Computed values

| compound | space group | case | method | remark | result |
|---|---|---|---|---|---|
| InAs | F-43m | Sb on In's site at the intrinsic stacking fault on (111), charge 0, relative to its site in the bulk | HSE06 on r2SCAN geometries (VASP) | not checked against measurements | site energy (0.4 Å from the fault's middle towards the cation face, in hexagonal stacking) -0.076 eV; site energy (3.1 Å from the fault's middle towards the anion face, in hexagonal stacking) -0.021 eV |
| Cu(hfac)(cod) adsorbed on Cu(111) | - | cod: 1,5-cyclooctadiene, hfac: hexafluoroacetylacetonate | detailed balance with unit sticking on r2SCAN+rVV10//rev-vdW-DF2 | the same calculation in rev-vdW-DF2 missed its lab check on binding energies; some starts fell apart, so it may be short-lived | log10 of the desorption rate constant in s⁻¹ (200 °C) 3.2; log10 of the desorption rate constant in s⁻¹ (300 °C) 5.7; log10 of the desorption rate constant in s⁻¹ (400 °C) 7.5 |
| NH2/OH/NH-terminated amorphous Si2N2O (1.7, 3.4 and 3.4 groups/nm², respectively) | - | reaction O-H* + MoCl5 → O-MoCl4* + HCl, 1.18 nm² supercell | rev-vdW-DF2//r2SCAN+rVV10 | r2SCAN+rVV10 missed its lab check on barriers; includes a surface proton's move; its edge-sharing tetrahedra may be unusually reactive; one patch of a glass that a learned potential made; the products lie above the transition state; the saddle may be that of another motion; the slab has a lower form | activation barrier (from the adsorbed state) 0.54 eV |
| free-standing (-111) slab of monoclinic (P21/c) HfO2 with 3 cation layers | - | adsorbate-free | LDA on r2SCAN+rVV10 geometries | not checked against measurements | surface energy (mean of both faces) 1.40 J/m2; energy relative to the bulk monoclinic (P21/c) phase 633.6 meV per cation; magnitude of the difference between its faces' vacuum levels 0.00 eV |